Computed values

[RPBE//rev-vdW-DF2] HCOOH on acac-precovered Ir(111) (1.9 acac/nm²), 1.61 nm² cell, acac: acetylacetonate (remark: the same calculation in rev-vdW-DF2 missed its lab check on clean surfaces): adsorption energy (negative if bound) = 0.06 eV
[r2SCAN ΔSCF] amorphous InGaZnO4, O atom (neighbours Ga at 1.84 Å (which has 4 O), In at 2.12 Å (5 O), In at 2.16 Å (5 O); 3.27 Å from the defect) at an O vacancy with one H 3.4 Å away (charge -1; as H on metal; the missing O was bonded to 3 In and 1 Ga; the metals nearest to the vacant site are Ga at 1.5 Å, Zn at 1.9 Å, Ga at 2.2 Å, Zn at 3.2 Å and Ga at 3.3 Å) (remark: not checked against measurements; a learned potential made the glass; metals trap two of the electrons, and in HSE06 such forms are almost never as stable as charge +1; without the cell's charged background, about 0.2 eV higher per unit of positive charge): core-level O 1s binding-energy shift (relative to its element's mean in the defect-free film) = -0.08 eV
[r²SCAN] O vacancy near the (11̄00)-oriented 4H-SiC/SiO₂ interface, 2.0 Å from interface 1 in a-SiO₂, coordinated by 2 Si (remark: one site in one model; a nearby site is lower; a lower state of another sort isn't counted; the carrier is trapped on other atoms nearby; the same calculation in HSE06 missed its lab check): effective correlation energy U (charge -1) = 1.11 eV
[LAK on r2SCAN geometries] amorphous In-Ga-Zn oxide (In:Ga:Zn = 2:3:1), O atom (bonded to 2 In and 1 Ga; 2.82 Å from the defect) at interstitial H (charge +1; as a hydroxyl; nearest metals Ga at 2.3 Å, In at 2.6 Å, In at 2.7 Å, In at 2.9 Å and In at 2.9 Å) (remark: such values missed their lab check; a learned potential made the glass): quadrupole coupling C_Q of ¹⁷O = 5.04 MHz
[PBEsol on HSE06 geometries] baddeleyite-type HfO₂, nearest-neighbor Hᵢ–W_Hf pair, net charge +1, spin quantum number 1, approx. C1 local symmetry: net spin on all the H atoms = 0.02 electrons, net spin on all the Hf atoms = 0.09 electrons, net spin on all the O atoms = 0.48 electrons, net spin on all the W atoms = 1.41 electrons
[HISS] wurtzite AlN (P63mc), Ta on Al's site, net spin 2 μB at charge 0 and 3 μB at charge -1 (remark: the carrier changes its orbital on the way; from an extrapolated curve; such barriers missed their lab check, and real ones can be far lower): classical capture barrier from the configuration-coordinate curves (electron capture at charge 0) = 0.01 eV
[r2SCAN-D4//ωB97X-D3(BJ)] H + Al(C₂H₅)₃ → H₂ + Al(C₂H₄)(C₂H₅)₂ (abstraction, gas phase) (remark: the same calculation in ωB97M-V missed its lab check on activation energies): activation enthalpy at 298 K (from separated reactants, doublet path) = -35.3 kJ/mol
[HSE] α-quartz SiO₂ (P3₂21), nearest-neighbor Fᵢ–Sn_Si pair, ground-state structure at each charge state q (remark: the supercell may bias an open shell's anisotropy; not checked against measurements): lowest principal value of the elastic dipole (positive if it expands the crystal) (charge 0) = 2.0 eV, middle principal value of the elastic dipole (positive if it expands the crystal) (charge 0) = 4.7 eV, highest principal value of the elastic dipole (positive if it expands the crystal) (charge 0) = 12.2 eV
[r2SCAN on HSE06 geometries] HfSiO4 (I41/amd), Cu on Hf's site, charge +1, spin 2, about C1 symmetry, nucleus: O with 1 Si at 1.64 Å, 1 Cu at 1.93 Å and 1 Hf at 2.16 Å, 1.93 Å from the atom with the most spin (remark: a lower, rearranged state exists): quadrupole coupling eQVzz/h of ¹⁷O = 5.94 MHz, net spin on the atom (in its Voronoi cell) = 0.281 electrons
[HSE] interstitial O near the a-SiO₂/a-InGaZnO₄ interface in structure model 2, 4.0 Å deep in a-InGaZnO₄ from interface 2, coordination 2 In + 1 Zn (q = +2), 2 In + 1 Zn (q = -2) (remark: one site in one model; the glass itself may hold the carrier; the defect moves or rebonds away from this site; this method missed its lab check): transition level above valence band of amorphous InGaZnO4 (+2/+1) = 0.43 eV, transition level below conduction band of amorphous InGaZnO4 (+2/+1) = 2.19 eV, transition level above valence band of amorphous SiO2 (+2/+1) = 1.16 eV, transition level below conduction band of amorphous SiO2 (+2/+1) = 6.31 eV
[r²SCAN] interstitial H near the interface of pseudomorphic Al0.25Ga0.75As on GaAs(001), 2.8 Å into the Al0.25Ga0.75As from interface 1, bonded to 1 As + 1 Ga at charge +1, bonded to 1 Al at charge -1, Fermi level at the VBM of GaAs, against H2 molecules (remark: one site in one model; its depth differs with its charge; not checked against measurements): formation energy (charge +1) = 0.99 eV
[r2SCAN+rVV10] amorphous Si₃N₄ substrate covered with NH₂ at 4.3 per nm² and NH at 4.3 per nm², etch step (*N)2(*NH)Si(NH2) + HF(g) + H2O(g) → (*N)(*NH)SiF(NH2) + *NH + H2O(g) (HF breaking the Si-N back bond (to *N), with H2O as the proton's relay), Si site with initial Si-N bond lengths of 1.71, 1.71, 1.81 and 1.85 Å, cleavage of the 1.81 Å bond, 1.16 nm² surface cell (remark: its edge-sharing tetrahedra may be unusually reactive; one patch of a glass that a learned potential made; one site of one small amorphous model; the surface is metastable, as it has a lower form): length of the new Si-F bond in the product = 1.69 Å, length of the new N-H bond in the product = 1.02 Å